First-principles data

zinc-blende indium(III) arsenide, C incorporated on the In sublattice (C(In)), charge state +1 | PBEsol (remark: from a small supercell, whose images affect the defect strongly) | C-As bond length (4 nearest As atoms): 2.11 angstrom
zinc-blende GaAs (F-43m), C on Ga's site, charge -1 | HSE06 (remark: from a small supercell, whose images affect the defect strongly) | C-As bond length (4 nearest As atoms): 2.18 angstrom